formula & system & theory & remark & result \\
\hline
hydroxylated m-HfO$_{2}$($\bar{1}$11) surface (OH coverage: 2.3 nm⁻² terminal, 2.3 nm⁻² bridging) & gain peak (mostly the O-H stretch of weakly hydrogen-bonded OH bonded to Hf) in the infrared difference spectrum (after less before, reacting groups only, field normal to the surface, 20 cm-1 line width) of the step O-H* + RuCp2 → O-Ru(C5H5)* + CpH, supercell cross-section 1.3 nm² & r2SCAN+rVV10 & such values missed their lab check in r2SCAN+rVV10; the product may have lower forms & harmonic wavenumber 3778 cm-1 \\
low-density a-SiO$_{2}$ & reaction Si-O + NH3 → Si-NH2 + H-O of one molecule with one Si-O bond, one representative site, d(Si–O) = 1.63 Å, ∠Si–O–Si = 127°, attacked Si bound to 4 O, leaving O to 2 Si & transition-state theory on r2SCAN+rVV10 & not checked against measurements; the glass is a bond-switching model; other bonds change too; may be several orders of magnitude too high; no tunnelling or back reaction & log10 of the rate per bond in s⁻¹ (in equilibrium with the gas at 1 bar, 25 °C) -27.8 \\